CaZrPd2 (space group P4/mmm) / PBEsol+SOC (remark: doubtful) / average DOS within approximately ±0.2 eV of the Fermi level: 0.649 states/eV per atom
InAlN2 (space group P3m1), under 2 GPa pressure / GLLB-SC / calculated minimum direct band gap: 2.089 eV [experiment: Al0.5In0.5N (alloy, wurtzite, P63mc): optical gap 2.56 eV (film, sputtered on sapphire, degenerate n-type 10^20-10^21 cm-3, Burstein-Moss shifted)]
MgThIBr5 (space group Cm) / rVV10 / CBM effective mass: 3.40 m_0
B2NP (space group I-42d), -1% uniaxial strain parallel to [100] / M06-SX / calculated minimum direct band gap: 3.378 eV
TaRuNiCu (space group Pmmm), -1.6% (001) biaxial strain / r2SCAN meta-GGA / first-shell Cu bond distance (max.): 2.747 Å / (001) out-of-plane strain: 1.533 %
ZnAu (space group P-3m1), 3/3 SL / optB88-vdW / average DOS within approximately ±0.4 eV of the Fermi level: 0.309 states/eV per atom
Si3N2O3 (space group Cmcm) / DFT (PBEsol) / mass per unit volume: 3.765 g cm⁻³ / mean nearest-neighbor separation: 1.781 Å / a: 3.490 Å / lattice constant b: 8.960 Å / unit cell dimension c: 9.042 Å / avg. NN distance at the Si site (6 neighbors): 1.850 Å
Al2AsSb (space group P-4m2) / PET-MAD-S 1.6 (machine-learned potential) / bulk modulus: 58 GPa